{"formula": "ordered Sb2Se1.5Te1.5", "case": "nanosheet, +4.5% biaxial strain in its plane", "xc": "LAK", "remark": "doubtful", "electron affinity (EA) [eV]": 4.51}
{"formula": "HfSSe", "case": "sheet, +0.8% uniaxial strain along a shortest lattice vector", "xc": "LDA", "electron affinity (EA) [eV]": 5.31}
{"formula": "BiSbIBr5", "case": "nanosheet, +1.5% biaxial strain in its plane", "xc": "HSE06@PBE", "remark": "doubtful", "electron affinity (EA) [eV]": 4.20}
{"formula": "BiSbS3", "case": "nanosheet, +1.6% biaxial strain in its plane", "xc": "LDA", "remark": "doubtful", "electron affinity (EA) [eV]": 5.72}
{"formula": "HfSnS4", "case": "sheet", "xc": "WC", "electron affinity (EA) [eV]": 6.28}
{"formula": "In2SeS", "case": "sheet", "xc": "MS2", "remark": "doubtful", "electron affinity (EA) [eV]": 4.19}
{"formula": "hafnium titanium tin sulfide Hf2TiSnS8", "case": "nanosheet, +3.2% biaxial strain in its plane", "xc": "WC", "electron affinity (EA) [eV]": 5.83}
{"formula": "MoO2Br2", "case": "sheet, -0.5% biaxial strain in its plane", "xc": "PBE", "electron affinity (EA) [eV]": 5.59}
{"formula": "MoTeSe", "case": "nanosheet", "xc": "PBEsol", "remark": "doubtful", "electron affinity (EA) [eV]": 4.82}
{"formula": "ordered WSe1.5S0.5", "case": "nanosheet, +1% biaxial strain in its plane", "xc": "PBE", "electron affinity (EA) [eV]": 3.78}
{"formula": "BAs", "case": "sheet", "xc": "PBEsol", "electron affinity (EA) [eV]": 4.22}
{"formula": "Ge4P2BrCl", "case": "nanosheet, +6% uniaxial strain in its plane, at right angles to a shortest lattice vector, other dimensions held", "xc": "LDA", "remark": "doubtful", "electron affinity (EA) [eV]": 4.55}
{"formula": "bismuth indium selenide BiInSe3", "case": "nanosheet", "xc": "PBE", "remark": "doubtful", "electron affinity (EA) [eV]": 5.03}
{"formula": "GeSb2Te4", "case": "sheet", "xc": "PBE", "remark": "doubtful", "electron affinity (EA) [eV]": 4.81}
{"formula": "gallium(II) sulfide", "case": "nanosheet", "xc": "PBE+D4", "electron affinity (EA) [eV]": 3.80}
{"formula": "molybdenum diselenide", "case": "nanosheet", "xc": "revPBE", "electron affinity (EA) [eV]": 3.89}